Compound  System  Method  Remark  F dissociation energy to an interstitial site 5.2 Å into a-Al2O3, EF at the GaN VBM (positive if bound) [eV]  F passivation (binding) energy vs. interstitial F at 5.2 Å depth in amorphous Al2O3, EF − EV = Eg/2 in GaN, positive if bound [eV]
near-interface V_O–F defect in the Al2O3/GaN(0001) stack  4.8 Å into the amorphous Al2O3 from interface 1, the Ga face, (0001), of GaN against Al2O3  DFT-r2SCAN  one site in one model; a lower state of another sort isn't counted; a lower structure may be missing; not checked against measurements  2.68  2.68